Calculated properties

Compound & Symmetry & Case & Method & Remark & Result \\
\hline
PdAsP & P2_13, cubic & - & r²SCAN & - & volume per atom 17.0 Å³/atom \\
KSmSe2 & R-3m, rhombohedral & - & r2SCAN+rVV10 & - & E_form -2.04 eV atom⁻¹ \\
SiO2: α-quartz with 2 C, 1 O and 2 H added, structure aa57a2 & - & - & our DFT code (PBEsol) & - & energy difference ΔE with respect to the starting configuration -8.03 eV \\
OV⁰ in 3C-SiC with back C at (+2, +2, −2)% strain & - & - & ΔSCF r2SCAN & - & ZPL position 0.8766 eV \\
lithium-doped Cu2O with a dopant concentration of 10^17.6 cm⁻³, annealed at 300 °C after growth at 300 °C, an anion share of 1 and a hydrogen partial pressure of 10^0 bar & - & - & HSE06 defect energies in mass-action equilibrium & hydrogen from H2 or its compound with the anion, whichever gives it the lower chemical potential; an upper limit & log₁₀(compensating charge density/cm⁻³) 12 \\
KCu4Sn2 & R-3m, rhombohedral & - & r²SCAN & - & calculated density 6.04 g/cm3; decomposition energy (negative if stable) 56 meV atom⁻¹; cohesive energy 3.33 eV atom⁻¹; density of states at the Fermi level 0.25 per eV per atom \\
sodium-doped SnSe with a dopant concentration of 10^18.15 cm⁻³, annealed at 275 °C after growth at 325 °C, an anion share of 1 and a hydrogen partial pressure of 10^−2.5 bar & - & - & VASP (PBEsol) & an upper limit & log₁₀(compensating charge density/cm⁻³) 12 \\
CaCuP & P63/mmc & (0001) surface & r2SCAN+rVV10 & - & surface energy per unit area 1.39 J/m² \\
Li3Pd2H2 & I4/mmm, tetragonal & - & r²SCAN & - & E_form -0.41 eV atom⁻¹ \\
Si, doped with 10^17.15 cm⁻³ In, grown at 1050 °C & - & - & our DFT code (r2SCAN) & an upper limit & log₁₀(compensating charge density/cm⁻³) 12 \\
Sr2TeF2 & I4/mmm, tetragonal & - & HSE06 & - & calculated bandgap 3.17 eV \\
BaSrCu4 & P6/mmm & - & r²SCAN & - & volume per atom 23.1 Å³/atom \\
WSe2:Ta (N_Ta = 10^20.65 cm⁻³, T_growth = 1100 °C, anion share = 0.5) & - & - & our DFT code (r2SCAN) & - & log₁₀ of the hole density in cm⁻³ 20.65; acceptor ionization energy E_A 0.0911 eV; log₁₀ solid solubility (cm⁻³) 21.02; dopant chemical potential relative to saturation -0.254 eV \\
NaCl-type ThS & - & - & PBE & - & net magnetization 0.00 Bohr magnetons per atom \\
Al3BAs4O16 & I-4 & neutral O vacancy, O-rich & r²SCAN & - & formation enthalpy 2.93 eV \\
CsHf2N3 & P6_3/mmc, hexagonal & - & r2SCAN+rVV10 & - & calculated density 9.75 g/cm3; decomposition energy (negative if stable) -25 meV atom⁻¹; cohesive energy 6.32 eV atom⁻¹ \\
Pt3Au2 & P-3m1, trigonal & - & r²SCAN & the magnetic order is undecided & net magnetization 0.05 Bohr magnetons per atom \\
Er2NiTe2 & P-4m2, tetragonal & - & r²SCAN & - & volume per atom 23.4 Å³/atom \\
Sr2MgTeO6 & C2/m, monoclinic & - & r²SCAN & - & net magnetization 0.00 Bohr magnetons per atom \\
Sc3AlN & Pm-3m, cubic & (110) surface & r²SCAN & - & surface energy per unit area 1.93 J/m² \\
BaLuInSe4 & Pnma, orthorhombic & - & r2SCAN+rVV10 & - & calculated bandgap 1.80 eV \\
α-LaS2 & P21/c & - & HSE06 & - & calculated bandgap 1.33 eV \\
K5LiSc6Cl12F12 & P21 & - & r²SCAN & - & E_form -3.19 eV atom⁻¹ \\
RaSrSbH & P4/nmm, tetragonal & - & HSE06 & - & calculated E_g (direct) 1.20 eV \\
Sn2OSe & Pnma & - & r²SCAN & - & net magnetization 0.00 Bohr magnetons per atom \\
LiYPtSb & F-43m, cubic & (100) surface & r²SCAN & perhaps lowered by a distortion & surface energy per unit area 0.17 J/m² \\
H|Si2|H with 25×10¹² holes per cm² & - & - & VASP (PBE, rigid bands) & - & electric-field-induced band gap shift -6 meV \\
Y2CF2 & P-3m1, trigonal & - & HSE06 & - & E_form -2.58 eV atom⁻¹ \\
ZnBeS2 & Pmc2_1, orthorhombic & - & r²SCAN & - & high-frequency dielectric constant 5.20; min. optical phonon freq. (Γ point) 83 1/cm; top of the phonon spectrum at Γ with the LO–TO correction applied 623 1/cm \\
LaYAl2O6 & R32, rhombohedral & H_i & r²SCAN & - & binding energy of a single interstitial H atom -3.38 eV; volume change on inserting one H atom 4.4 Å³; M_tot(host cell + one H atom) − M_tot(host cell) 1 μ_B \\
K2Zr11NbTe8 & Cmmm, orthorhombic & - & r²SCAN & - & calculated density 5.78 g/cm3; decomposition energy (negative if stable) 8 meV atom⁻¹ \\
NpAu2Pb & Fm-3m & - & r²SCAN & - & volume per atom 23.3 Å³/atom \\